Simulation summary

crystal; case; method; remark; E_seg vs. substitutional solute in bulk CuAl2 (E_seg < 0: segregation favored) [eV]
theta-phase CuAl2, (112)[1-10] symmetric tilt GB, Si on Al site; substituting for Al 1.3 Å from the boundary plane, one solute atom per 0.83 nm²; r2SCAN; not checked against measurements; 0.04